First-principles data

α-cristobalite SiO2(101) with 4.9 single silanols per nm², reaction O-Ni(C5H5)* + H2O → O-Ni(OH)* + CpH (co-reactant's ligand exchange; following O-H* + NiCp2 → O-Ni(C5H5)* + CpH; the grafted Ni is bonded to one O of the surface), 1.63 nm² cell by r2SCAN+rVV10 (remark: not checked against measurements) → adsorption energy before reaction (negative if bound) -0.84 eV, reaction energy (from the separated reactants to the separated products) 0.71 eV, reaction energy (from the separated reactants to the adsorbed products, before desorption) -0.04 eV, desorption energy of the gaseous product 0.75 eV